We ran a collision-limit estimate on r²SCAN-D4//PBE0-D3(BJ) on the gas-phase reaction InCl2(NEt2) → InCl(NEt2) + Cl (remark: not checked against measurements) and found that its log10 of an upper bound on the high-pressure rate constant in s⁻¹ (200 °C) is -21.2, its log10 of an upper bound on the high-pressure rate constant in s⁻¹ (300 °C) is -14.5 and its log10 of an upper bound on the high-pressure rate constant in s⁻¹ (400 °C) is -9.8.

We ran a collision-limit estimate on r²SCAN-D4//PBE0-D3(BJ) on the gas-phase reaction Al(OiPr)3 → Al(OiPr)2 + OiPr (remark: not checked against measurements) and found that its log10 of an upper bound on the high-pressure rate constant in s⁻¹ (200 °C) is -29.4, its log10 of an upper bound on the high-pressure rate constant in s⁻¹ (300 °C) is -20.5 and its log10 of an upper bound on the high-pressure rate constant in s⁻¹ (400 °C) is -14.3.

When the gas-phase reaction MgPh2 → MgPh + Ph is calculated with a collision-limit estimate on ωB97M-V//PBE0-D3(BJ) (remark: not checked against measurements), the log10 of an upper bound on the high-pressure rate constant in s⁻¹ (200 °C) is -15.5, the log10 of an upper bound on the high-pressure rate constant in s⁻¹ (300 °C) is -9.4 and the log10 of an upper bound on the high-pressure rate constant in s⁻¹ (400 °C) is -5.2.

When the gas-phase reaction WCl5(NiPr2) → WCl5 + NiPr2 is calculated with a collision-limit estimate on PBE0-D3(BJ) (remark: not checked against measurements; spin-orbit coupling is treated only roughly), the log10 of an upper bound on the high-pressure rate constant in s⁻¹ (200 °C) is 2.3, the log10 of an upper bound on the high-pressure rate constant in s⁻¹ (300 °C) is 5.5 and the log10 of an upper bound on the high-pressure rate constant in s⁻¹ (400 °C) is 7.7.

When the gas-phase reaction [La(vinyl)3]2 → 2 La(vinyl)3 is calculated with a collision-limit estimate on r²SCAN-D4//PBE0-D3(BJ) (remark: not checked against measurements), the log10 of an upper bound on the high-pressure rate constant in s⁻¹ (200 °C) is -0.1, the log10 of an upper bound on the high-pressure rate constant in s⁻¹ (300 °C) is 3.4 and the log10 of an upper bound on the high-pressure rate constant in s⁻¹ (400 °C) is 5.8.

We ran a collision-limit estimate on r²SCAN-D4//PBE0-D3(BJ) on the gas-phase reaction Sn(SiMe3)4 → Sn(SiMe3)3 + SiMe3 (remark: not checked against measurements) and found that its log10 of an upper bound on the high-pressure rate constant in s⁻¹ (200 °C) is -7.5, its log10 of an upper bound on the high-pressure rate constant in s⁻¹ (300 °C) is -2.5 and its log10 of an upper bound on the high-pressure rate constant in s⁻¹ (400 °C) is 1.0.

When the gas-phase reaction WCl5(thf) → WCl5 + THF (thf: tetrahydrofuran) is calculated with a collision-limit estimate on r²SCAN-D4//PBE0-D3(BJ) (remark: not checked against measurements; spin-orbit coupling is treated only roughly), the log10 of an upper bound on the high-pressure rate constant in s⁻¹ (200 °C) is 8.4, the log10 of an upper bound on the high-pressure rate constant in s⁻¹ (300 °C) is 10.2 and the log10 of an upper bound on the high-pressure rate constant in s⁻¹ (400 °C) is 11.4.

When the gas-phase reaction ZrCp(OMe)3 → ZrCp(OMe)2 + OMe is calculated with a collision-limit estimate on r²SCAN-D4//PBE0-D3(BJ) (remark: not checked against measurements), the log10 of an upper bound on the high-pressure rate constant in s⁻¹ (200 °C) is -27.1, the log10 of an upper bound on the high-pressure rate constant in s⁻¹ (300 °C) is -18.9 and the log10 of an upper bound on the high-pressure rate constant in s⁻¹ (400 °C) is -13.2.

We ran a collision-limit estimate on PBE0-D3(BJ) on the gas-phase reaction Zr(NMe2)3(NiPr2) → Zr(NMe2)3 + NiPr2 (remark: not checked against measurements) and found that its log10 of an upper bound on the high-pressure rate constant in s⁻¹ (200 °C) is -18.7, its log10 of an upper bound on the high-pressure rate constant in s⁻¹ (300 °C) is -11.9 and its log10 of an upper bound on the high-pressure rate constant in s⁻¹ (400 °C) is -7.1.

We ran a collision-limit estimate on ωB97M-V//PBE0-D3(BJ) on the gas-phase reaction InMe2(SiH3) → InMe(SiH3) + Me (remark: not checked against measurements) and found that its log10 of an upper bound on the high-pressure rate constant in s⁻¹ (200 °C) is -11.9, its log10 of an upper bound on the high-pressure rate constant in s⁻¹ (300 °C) is -6.8 and its log10 of an upper bound on the high-pressure rate constant in s⁻¹ (400 °C) is -3.2.

We ran a collision-limit estimate on ωB97M-V//PBE0-D3(BJ) on the gas-phase reaction Ni(PMe3)4 → Ni(PMe3)3 + PMe3 (remark: not checked against measurements) and found that its log10 of an upper bound on the high-pressure rate constant in s⁻¹ (200 °C) is 6.6, its log10 of an upper bound on the high-pressure rate constant in s⁻¹ (300 °C) is 9.3 and its log10 of an upper bound on the high-pressure rate constant in s⁻¹ (400 °C) is 11.1.

When the gas-phase reaction [Sc(SiH3)3]2 → 2 Sc(SiH3)3 is calculated with a collision-limit estimate on r²SCAN-D4//PBE0-D3(BJ) (remark: not checked against measurements), the log10 of an upper bound on the high-pressure rate constant in s⁻¹ (200 °C) is -16.6, the log10 of an upper bound on the high-pressure rate constant in s⁻¹ (300 °C) is -9.7 and the log10 of an upper bound on the high-pressure rate constant in s⁻¹ (400 °C) is -4.8.

When the gas-phase reaction CI → C + I is calculated with a collision-limit estimate on CCSD(T)//PBE0-D3(BJ) (remark: not checked against measurements), the log10 of an upper bound on the high-pressure rate constant in s⁻¹ (200 °C) is -13.6, the log10 of an upper bound on the high-pressure rate constant in s⁻¹ (300 °C) is -8.6 and the log10 of an upper bound on the high-pressure rate constant in s⁻¹ (400 °C) is -5.1.

We ran a collision-limit estimate on r²SCAN-D4//PBE0-D3(BJ) on the gas-phase reaction Pt(iPrCp)2 → Pt(iPrCp) + iPrCp (remark: not checked against measurements) and found that its log10 of an upper bound on the high-pressure rate constant in s⁻¹ (200 °C) is -12.5, its log10 of an upper bound on the high-pressure rate constant in s⁻¹ (300 °C) is -6.4 and its log10 of an upper bound on the high-pressure rate constant in s⁻¹ (400 °C) is -2.2.

When the gas-phase reaction InEt2(hmds) → InEt(hmds) + Et (hmds: bis(trimethylsilyl)amido) is calculated with a collision-limit estimate on ωB97M(2)//PBE0-D3(BJ) (remark: not checked against measurements), the log10 of an upper bound on the high-pressure rate constant in s⁻¹ (200 °C) is -6.8, the log10 of an upper bound on the high-pressure rate constant in s⁻¹ (300 °C) is -2.1 and the log10 of an upper bound on the high-pressure rate constant in s⁻¹ (400 °C) is 1.3.

We ran a collision-limit estimate on PBE0-D3(BJ) on the gas-phase reaction MoCl2(NH2)3 → MoCl(NH2)3 + Cl (remark: not checked against measurements; a ground state's spin is unsure) and found that its log10 of an upper bound on the high-pressure rate constant in s⁻¹ (200 °C) is -18.0, its log10 of an upper bound on the high-pressure rate constant in s⁻¹ (300 °C) is -11.7 and its log10 of an upper bound on the high-pressure rate constant in s⁻¹ (400 °C) is -7.3.